Calculated properties

[ωB97X-D3(BJ)] gas-phase reaction between TaCl5 and GeH3 yielding TaCl4 and GeH3Cl by abstraction: length of the reacting Ta–Cl bond in the first reactant = 2.27 Å, Mayer bond order (MBO) of the reactive Ta–Cl bond in the first reactant = 1.22, Hirshfeld charge of Ta in the first reactant = 0.61 e